Calculated properties

Formula	Space group	System	Theory	Result
CaMg3Bi3	R-3	-	DFT (PBEsol)	density of states within about 0.4 eV of the Fermi level 0.498 states/eV per atom
ZrCuGeAs	P4/nmm, #129	Si_Ge, 12.5% Si doping	hybrid DFT (HSE06)	density of states within about 0.4 eV of the Fermi level 0.122 states/eV per atom
Ba3Si2GeO9	R-3m, #166	-	SevenNet-0 (machine-learned potential)	formation energy -2.5 eV/atom
YAgSi	Pnma, #62	(100) facet, 14.1 Å thick film	PET-MAD-S 1.6 (machine-learned potential)	surface energy 1.6 J/m2
BaVS3	-	slab cut parallel to the (110) plane, approximately 11 Å thick	vdW-DF-cx	theoretical band gap 0.0 eV
NbAu2Ag	R3m, #160	(11-20) facet, 5.8 Å thick film	DFT (r2SCAN)	work function 4.5 eV
YBiO4	P2/c, #13	(001) facet, 8.2 Å thick film	HISS	electron affinity 5.6 eV
ordered Sn0.375Ge0.375Si0.25	Pmm2, #25	-	DFT (r2SCAN)	lattice constant a 4.186 Å; lattice constant b 4.224 Å; lattice constant c 11.97 Å